Simulation summary

DFT (PBEsol) run on ordered Ga0.5Al0.5As [No. 164], Zn dopant on a Ga site (ZnGa), 1 of 9 replaced finished: substitution energy = 0.21 eV